[PBEsol] ThCrS3 [Pnma], (100) surface, 3.5 Å film (remark: not the ground state): mean nearest-neighbour (NN) spacing = 2.457 angstrom, distance between the top and bottom atomic planes of the slab = 2.678 angstrom, shortest interatomic distance d_min = 2.381 angstrom
[HSE06] YCuSTe [No. 14], (010) surface, t_film = 3.7 Å: calculated direct band gap = 2.637 eV
[rSCAN] BaHBrCl [No. 6]: conduction-band effective mass = 0.56 m_0
[LDA] CaPb3Zr4O12 [No. 1]: calculated largest energy gap near the Fermi level = 3.092 eV, calculated energy of the lowest unoccupied state relative to the highest occupied state = 3.092 eV
[HSE06] Ti4AuZnC2 [P-6m2], (11-20) surface, 7.6 Å film: average DOS within approximately ±0.2 eV of the Fermi level = 0.427 states/eV per atom
[evGW@r2SCAN] Li2In2STe3 [No. 5], neutral sulfur on the tellurium site (site 1 of 2), calculated in a cell of 32 atoms: calculated largest energy gap near the Fermi level = 2.660 eV, calculated energy of the lowest unoccupied state relative to the highest occupied state = 2.660 eV
[HSE12s] Nb3V2N5 [P-6m2], As substituting for N (next to 3 Nb and 3 V), 1 in 20: average DOS within approximately ±0.4 eV of the Fermi level = 0.085 states/eV per atom
[r²SCAN] Pb5STe4 [R-3m], (11-20) surface, 9.0 Å film: E_surf = 0.26 J m-2
[r²SCAN] Cr [Im-3m], Co substituting for Cr, 1 in 32 (remark: doubtful): average DOS within approximately ±0.4 eV of the Fermi level = 0.238 states/eV per atom, spin polarization near the Fermi level = 46.75 %, total spin magnetic moment of the cell = 3.7 Bohr magnetons, maximum site-projected spin moment = 2.630 Bohr magnetons
[HSE06] CsLaTe2 [R3m], (11-20) surface, 11.7 Å film: IP = 4.49 eV
[HSE06] RbGeO6I [P312], neutral Ge interstitial, 27-atom cell: calculated largest energy gap near the Fermi level = 3.402 eV, calculated energy of the lowest unoccupied state relative to the highest occupied state = 3.402 eV
[HSE12s] Ru6IrAg [P4/mmm]: average DOS within approximately ±0.4 eV of the Fermi level = 0.900 states/eV per atom
[r²SCAN] Ta8CuAuGa2 [P422]: lattice parameter along the a axis = 6.320 angstrom, unit cell dimension c = 5.092 angstrom, density = 15.08 g cm⁻³, mean nearest-neighbour (NN) spacing = 2.613 angstrom, average distance d_avg from Ga to the 10 nearest atoms = 2.677 angstrom
[HSE12] Ba2AlSiP [No. 11], (010) surface, t_film = 17.3 Å: calculated E_gap = 0.74 eV
[HSE06] Ni3AgAl4 [No. 123], (110) surface, t_film = 8.1 Å: vacuum work function = 4.67 eV
[HSE06] D019 Co3Pt [P63/mmc]: average DOS within approximately ±0.2 eV of the Fermi level = 0.343 states/eV per atom, spin polarization near the Fermi level = -50.62 %, maximum site-projected spin moment = 2.168 Bohr magnetons